Simulation summary

According to PBEsol+SOC, B2 OsTi (remark: doubtful) has a ⟨vF⟩ of 6.402 10⁵ m/s.